Computed values

crystal & space group & system & method & remark & result \\
\hline
reaction Al(C2H5)(Cp)* → Al(Cp)* + C2H5* on Al/Cu-terminated θ-CuAl2(101) & - & - & rev-vdW-DF2 & this method missed its lab check & activation energy (E_a) relative to the adsorbed reactant state 0.56 eV \\
pristine Ir(111) slab & - & band of the Ir-O stretch of O bonded to Ir and Ru (2 modes per cell) at the reacting site after the step RuO4 → RuO3* + O*, in-plane cell area of 1.0 nm² & DFT (PBEsol) & such values missed their lab check in r2SCAN+rVV10; the product may have lower forms & intensity-weighted average harmonic wavenumber 481 cm^-1 \\
Ge dangling bond bonded to two Si atoms and one Ge atom near the interface between SiO₂ and fully relaxed Si₀.₂₅Ge₀.₇₅(001) & - & 0.9 Å into the Si0.25Ge0.75 from interface 1, total charge 0, reaction: Ge• + HF → Ge-F + H & DFT (r2SCAN) & one path at one site in one model; the released atom ends up bonded, not free; an end point may not be fully relaxed; the products have a lower arrangement; not checked against measurements & final-state energy on the reaction path, measured from the unreacted neutral dangling bond and isolated HF 0.01 eV \\
pristine surface of amorphous HfO₂ & - & reacted acetic acid (split into C2H3O2 (on Hf) and H (on O)), coverage 0.84 × 10¹⁴ cm⁻² & r2SCAN on r2SCAN+rVV10 geometries & one small patch, and a learned potential made the glass; other products may be lower & E_vac(with adsorbate) − E_vac(without adsorbate) -0.22 eV \\
bare Cu(110) & - & ordered monolayer of the thiol C12H26S (R-SH → RS* + ½ H2, R = dodecyl) & BEEF-vdW on rev-vdW-DF2 geometries & this kind of calculation missed its lab check; without the metal adatoms that real thiolates bind & grafting density σ with minimum energy per molecule (σ = 3.72, 4.46 or 5.58) 5.58 molecules/nm² \\
Ga₂O₃ (amorphous) & - & O atom (bonded to 3 Ga at 1.85 to 1.94 Å), pristine, quenched model 8 & DFT (r2SCAN) & such values missed their lab check; a learned potential made the glass & ¹⁷O quadrupolar coupling constant C_Q 5.13 MHz; asymmetry parameter η of the electric field gradient tensor 0.15 \\
tetragonal (P42/nmc) HfO2 with Sn on 6.25% of the cation sites & - & clamped to the polar phase's (111) plane at +2% biaxial strain, in its own lowest orientation, one quasi-random Hf30Sn2O64 cell & DFT (PBEsol) & the same calculation in r2SCAN+rVV10 missed its lab check; the tetragonal cell is distorted, and is tetragonal only on average & relative energy (polar Pca2_1 film = 0) 40.3 meV per formula unit \\
TaC & Fm-3m & Ga migration by the vacancy mechanism, on C's site, paired with a vacancy of C & DFT (r2SCAN) & not checked against measurements; activation energies built on it missed their lab check & migration energy for three-dimensional diffusion 3.44 eV; highest saddle-point energy for solute jumps, relative to the most stable solute–vacancy pair 3.44 eV \\
otherwise H-saturated Si(110) & - & reaction Ge2H6(g) → Ge2H5* + H* (dissociative adsorption) at two top atoms that face each other across a trough (bare Si and bare Si), A = 1.25 nm² per surface cell & r2SCAN+rVV10 & - & formed Ge-Si bond length in the final state (FS) 2.39 angstrom; formed H-Si bond length in the final state (FS) 1.49 angstrom \\
amorphous indium gallium zinc oxide with an atomic ratio of In:Ga:Zn = 3:1:1 & - & O atom (bonded to 3 In; 3.13 Å from the defect) at an O vacancy (charge +2; the missing O was bonded to 3 In; nearest metals In at 2.2 Å, In at 2.5 Å, In at 3.1 Å, Ga at 3.5 Å and In at 3.5 Å) & LAK on r2SCAN geometries & such values missed their lab check; a learned potential made the glass & ¹⁷O quadrupolar coupling constant C_Q 2.77 MHz \\
HfSiO₄ layer on the (001) surface of silicon & - & Si atom (bonded to 1 O at 1.67 Å, 2 Si at 2.36 to 2.37 Å and 1 Hf at 2.79 Å; 1.3 Å from the defect's centre; 0.4 Å into the Si from the interface) at an O vacancy (charge 0; 0.4 Å into the amorphous HfSiO4 from the interface) in a stack & hybrid DFT (HSE06) & one small model of the interface & q_Si (IAO, ground state) 0.31 e \\
α-cristobalite SiO₂(101) with 4.9 single Si-OH groups per nm² & - & reaction O-Ni(iPr-amd)* + N2H4 → O-Ni(NHNH2)* + HiPr-amd (co-reactant's ligand exchange; following O-H* + Ni(iPr-amd)2 → O-Ni(iPr-amd)* + HiPr-amd; the grafted Ni is bonded to one O and one OH of the surface; iPr-amd = N,N'-diisopropylacetamidinato), A = 1.63 nm² per surface cell & transition-state theory on RPBE//r2SCAN+rVV10 & r2SCAN+rVV10 missed its lab check on barriers; a higher saddle may lie on the way; a spin crossing wasn't calculated; the products lie above the transition state; the reference surface isn't in its lowest form; the reference surface relaxed to a lower form; the surface rearranged as it relaxed & log10 k (s⁻¹) for barrier crossing from the adsorbed state, 300 °C 9.1; log10 k (s⁻¹) for barrier crossing from the adsorbed state, 400 °C 9.7 \\